DFT results

## Nb3SbP6O24 (space group R3)
r²SCAN results
bulk over shear modulus: 1.82
longitudinal sound speed: 5.32 km/s
transverse sound speed: 3.00 km/s
mean sound speed: 3.33 km/s
Debye temperature: 407 K
minimum lattice thermal conductivity: 1.1 W/(m K)

## C12H8Cu2N4S3 (space group P2/c)
r2SCAN+rVV10 results
bulk over shear modulus: 2.51
longitudinal sound speed: 3.44 km/s
transverse sound speed: 1.75 km/s
mean sound speed: 1.97 km/s
Debye temperature: 254 K
minimum lattice thermal conductivity: 0.73 W/(m K)

## MoWTeSe2S (space group P3m1)
r2SCAN+rVV10 results
bulk over shear modulus: 1.45
longitudinal sound speed: 3.55 km/s
transverse sound speed: 2.13 km/s
mean sound speed: 2.35 km/s
Debye temperature: 253 K
minimum lattice thermal conductivity: 0.57 W/(m K)

## ZnMg3O4 (space group P4/mmm)
r²SCAN results
bulk over shear modulus: 1.47
longitudinal sound speed: 8.60 km/s
transverse sound speed: 5.14 km/s
mean sound speed: 5.68 km/s
Debye temperature: 802 K
minimum lattice thermal conductivity: 2.4 W/(m K)

## HfScY2N4 (space group P2/m)
r²SCAN results
remark: metallic, and in good metals electrons carry most of the heat
bulk over shear modulus: 1.33
longitudinal sound speed: 7.49 km/s
transverse sound speed: 4.58 km/s
mean sound speed: 5.06 km/s
Debye temperature: 643 K
minimum lattice thermal conductivity: 1.7 W/(m K)

## Ga4Co2Y3 (space group C2/m)
r²SCAN results
remark: metallic, and in good metals electrons carry most of the heat
bulk over shear modulus: 1.61
longitudinal sound speed: 4.91 km/s
transverse sound speed: 2.86 km/s
mean sound speed: 3.18 km/s
Debye temperature: 351 K
minimum lattice thermal conductivity: 0.82 W/(m K)

## Ta5Fe (space group P4/mmm)
r²SCAN results
remark: metallic, and in good metals electrons carry most of the heat
bulk over shear modulus: 2.92
longitudinal sound speed: 4.30 km/s
transverse sound speed: 2.09 km/s
mean sound speed: 2.34 km/s
Debye temperature: 272 K
minimum lattice thermal conductivity: 0.72 W/(m K)

## GaMnSi (space group I4/mmm)
r²SCAN results
remark: metallic, and in good metals electrons carry most of the heat
bulk over shear modulus: 1.73
longitudinal sound speed: 6.52 km/s
transverse sound speed: 3.73 km/s
mean sound speed: 4.14 km/s
Debye temperature: 521 K
minimum lattice thermal conductivity: 1.4 W/(m K)